PET-MAD-S 1.6 (machine-learned potential) gives TiAl2Si2 (P-3m1) a bulk modulus K of 112 GPa.
PBEsol predicts that Pd5AlGe (P4/mmm) has a bulk modulus K of 180 GPa.
HSE06 gives ZrSi2C3 (Imm2) (in the TiSi2C3 lattice) a calculated band gap Eg of 1.03 eV.
PBEsol gives Lu3ScS8 (P1) a formation energy per atom of -1.70 eV/atom.
PBEsol gives CsRbBi2S4 (C2) (remark: without LO-TO splitting) a maximum zone-center phonon frequency (no LO-TO splitting) of 297 cm-1.
PBEsol gives Ge6SiC (P3m1) a near-Fermi-level density of states (DOS, window half-width ≈ 0.2 eV) of 0.099 states/eV per atom.
PET-OMat-S (machine-learned potential) predicts that Ru2Rh (P-6m2) (remark: without LO-TO splitting) has a maximum zone-center phonon frequency (no LO-TO splitting) of 261 cm-1.
HSE06 gives Rh2CoAl3 (P4/mmm) a second-order elastic constant C13 of 127.9 GPa, a second-order elastic constant C33 of 235.3 GPa, a second-order elastic constant C44 of 127.7 GPa, a largest local spin magnetic moment μ_spin of 1.322 Bohr magnetons, a Poisson's ratio (Hill) of 0.244 and a longitudinal sound velocity vl (polycrystalline) of 6.613 km/s.
DD-r2SCANH predicts that CuInSnTe3Se (P1) has a calculated band gap Eg of 0.93 eV.
r2SCAN+D3(BJ) predicts that gallium(II) sulfide (C2/m) has a lowest q = 0 optical phonon frequency ν_opt (minus sign if imaginary) of 66.35 cm-1.
PBEsol+DMFT predicts that Rh2PdAl (P4/mmm) has a largest screened d-shell local moment in the paramagnetic phase of 0.090 Bohr magnetons, a largest unscreened (instantaneous) d-shell local moment of 1.211 Bohr magnetons and a quasiparticle mass renormalisation of 1.172.
HSE06 gives CaIr2O6 (P-31m) a net magnetic moment μ of 0.44 Bohr magnetons per atom.
PBEsol predicts that W2IrRh (P4/mmm) has a near-Fermi-level density of states (DOS, window half-width ≈ 0.2 eV) of 0.451 states/eV per atom, an average band velocity magnitude at EF of 7.246 10⁵ m/s, an isotropic shear modulus μ (Hill approximation) of 188.2 GPa, a Young's modulus (Voigt–Reuss–Hill average) of 477.5 GPa, a second-order elastic constant C11 of 697.4 GPa and a second-order elastic constant C12 of 105.6 GPa.
PET-OMAD-S (machine-learned potential) predicts that Ta2Mo3VC3 (P3m1) has a second-order elastic constant C44 of 80.48 GPa, a Poisson's ratio (Hill) of 0.311, a longitudinal sound velocity vl (polycrystalline) of 5.950 km/s, a S-wave velocity of the polycrystalline material of 3.119 km/s and a Debye temperature derived from elastic moduli of 448.3 K.
rev-vdW-DF2 gives RaSnCl3F3 (P1) an electron band mass of 0.56 m_0.
r2SCAN predicts that V3Pd2 (I4/mmm) (remark: without LO-TO splitting) has a maximum zone-center phonon frequency (no LO-TO splitting) of 328 cm-1.
optB88-vdW predicts that Al2Se5 (C2/m) (-2% uniaxial deformation along [010]) has a strain energy of 2.829 meV per atom and a stress along the uniaxial loading direction (positive for tension) of -1.754 GPa.
PBEsol predicts that Ga2PAs (P3m1) (-1% equibiaxial strain in (0001)) has an atomic volume of 21.0 Å^3/atom.
PBEsol gives AuIn3As2Te2 (P-4m2) (remark: without LO-TO splitting) a maximum zone-center phonon frequency (no LO-TO splitting) of 205 cm-1.
SCAN0 predicts that LaInTe2 (R3m) (-2% uniaxial deformation along [11-20]) has a calculated min. direct gap of 2.731 eV.
PBEsol predicts that In4BAs4Sb (R3m) (remark: without LO-TO splitting) has a maximum zone-center phonon frequency (no LO-TO splitting) of 583 cm-1.
HSE06 gives CsPbBiF6 (P312) a calculated band gap Eg of 4.74 eV.
PBEsol gives Zn4AsPN6 (Cm) (+1% equibiaxial strain in (010)) a static dielectric constant of 11.4.
HSE06 predicts that silver(I) carbonate (P21/m) (pressurized to 10 GPa) (remark: without LO-TO splitting) has a maximum zone-center phonon frequency (no LO-TO splitting) of 1621 cm-1.